[vdW-DF-C09] NaAlSiTe₄ in I4̄: lowest optical phonon frequency at Γ (imaginary shown as negative) = 45.46 1/cm
[GGA-PBEsol] Sc₅PdGa₄ in P4/mmm: E_f = -0.70 eV per atom